rhombohedral KInF$_{3}$ (R$\bar{3}$) | GGA-PBEsol | elastic constant C13: 22.50 GPa | elastic constant C33: 38.17 GPa | elastic constant C44: 8.74 GPa | Poisson's ratio (Hill average): 0.365 | longitudinal speed of sound in a polycrystal: 3.535 km/s | transverse speed of sound in a polycrystal: 1.627 km/s
tetragonal TiCu$_{2}$Al (P4/mmm) | r²SCAN | elastic constant C13: 117.0 GPa | elastic constant C33: 179.6 GPa | elastic constant C44: 111.5 GPa | largest spin moment on one atom: 0.746 μB | Poisson's ratio (Hill average): 0.276 | longitudinal speed of sound in a polycrystal: 6.196 km/s
tetragonal Fe$_{5}$Pt$_{4}$Co (P4/mmm) | r²SCAN | elastic constant C13: 178.5 GPa | elastic constant C33: 292.8 GPa | elastic constant C44: 110.0 GPa | largest spin moment on one atom: 3.320 μB | Poisson's ratio (Hill average): 0.317 | longitudinal speed of sound in a polycrystal: 4.915 km/s
TlHF2 (R-3m) | N12 | elastic constant C13: 19.07 GPa | elastic constant C33: 35.02 GPa | elastic constant C44: 2.93 GPa | Poisson's ratio (Hill average): 0.408 | longitudinal speed of sound in a polycrystal: 2.296 km/s | transverse speed of sound in a polycrystal: 0.907 km/s
tetragonal PdNi$_{3}$ (I4/mmm) | r²SCAN | elastic constant C13: 164.1 GPa | elastic constant C33: 287.7 GPa | elastic constant C44: 111.1 GPa | largest spin moment on one atom: 0.873 μB | Poisson's ratio (Hill average): 0.314 | longitudinal speed of sound in a polycrystal: 5.667 km/s
SrPb2Te3 (P-3m1), on the lattice of SrSn2Te3 | HSE12 | elastic constant C13: 38.39 GPa | elastic constant C33: 69.38 GPa | elastic constant C44: 42.82 GPa | Poisson's ratio (Hill average): 0.270 | longitudinal speed of sound in a polycrystal: 3.398 km/s | transverse speed of sound in a polycrystal: 1.909 km/s
NaLiZnTe2 (P3m1) | GGA-PBEsol | elastic constant C13: 14.14 GPa | elastic constant C33: 40.30 GPa | elastic constant C44: 11.53 GPa | Poisson's ratio (Hill average): 0.278 | longitudinal speed of sound in a polycrystal: 3.212 km/s | transverse speed of sound in a polycrystal: 1.782 km/s
tetragonal Fe$_{3}$PtNi$_{12}$ (P4/mmm) | r²SCAN | elastic constant C13: 170.1 GPa | elastic constant C33: 293.7 GPa | elastic constant C44: 135.5 GPa | largest spin moment on one atom: 3.218 μB | Poisson's ratio (Hill average): 0.297 | longitudinal speed of sound in a polycrystal: 5.884 km/s
hexagonal RbY$_{2}$TlSe$_{4}$ (P$\bar{6}$m2) | GGA-PBEsol | elastic constant C13: 26.11 GPa | elastic constant C33: 74.83 GPa | elastic constant C44: 24.73 GPa | Poisson's ratio (Hill average): 0.259 | longitudinal speed of sound in a polycrystal: 3.599 km/s | transverse speed of sound in a polycrystal: 2.052 km/s
tetragonal V$_{2}$CrRh$_{9}$ (P4/mmm) | GGA-PBEsol | elastic constant C13: 194.3 GPa | elastic constant C33: 455.3 GPa | elastic constant C44: 218.1 GPa | largest spin moment on one atom: 1.668 μB | Poisson's ratio (Hill average): 0.239 | longitudinal speed of sound in a polycrystal: 6.760 km/s
tetragonal Sr$_{2}$Ag$_{2}$MnO$_{2}$Se$_{2}$ (I4/mmm) | GGA-PBEsol | elastic constant C13: 50.94 GPa | elastic constant C33: 93.00 GPa | elastic constant C44: 29.30 GPa | largest spin moment on one atom: 3.649 μB | Poisson's ratio (Hill average): 0.290 | longitudinal speed of sound in a polycrystal: 4.290 km/s
tetragonal Ti$_{4}$N$_{2}$O$_{5}$ (I4cm) | GGA-PBEsol | elastic constant C13: 110.1 GPa | elastic constant C33: 475.4 GPa | elastic constant C44: 84.98 GPa | Poisson's ratio (Hill average): 0.289 | longitudinal speed of sound in a polycrystal: 9.065 km/s | transverse speed of sound in a polycrystal: 4.936 km/s
rhombohedral Mg$_{2}$LuSbO$_{6}$ (R3) | BEEF-vdW | elastic constant C13: 81.90 GPa | elastic constant C33: 228.0 GPa | elastic constant C44: 85.41 GPa | Poisson's ratio (Hill average): 0.258 | longitudinal speed of sound in a polycrystal: 6.400 km/s | transverse speed of sound in a polycrystal: 3.654 km/s
CuInSiTe4 (I-4) | GGA-PBEsol | elastic constant C13: 27.04 GPa | elastic constant C33: 41.88 GPa | elastic constant C44: 25.43 GPa | Poisson's ratio (Hill average): 0.277 | longitudinal speed of sound in a polycrystal: 3.089 km/s | transverse speed of sound in a polycrystal: 1.714 km/s
hexagonal RhCo$_{6}$Pt (P$\bar{6}$m2) | DFT-LDA | elastic constant C13: 162.7 GPa | elastic constant C33: 493.9 GPa | elastic constant C44: 113.9 GPa | largest spin moment on one atom: 1.657 μB | magnetocrystalline anisotropy (positive for an easy axis): 0.115 meV/atom | magnetocrystalline anisotropy per volume (positive for an easy axis): 1.657 MJ/m³
rhombohedral CrRuCo$_{4}$Al$_{2}$ (R$\bar{3}$m) | r²SCAN | elastic constant C13: 105.3 GPa | elastic constant C33: 425.8 GPa | elastic constant C44: 93.31 GPa | largest spin moment on one atom: 1.964 μB | Poisson's ratio (Hill average): 0.283 | longitudinal speed of sound in a polycrystal: 6.786 km/s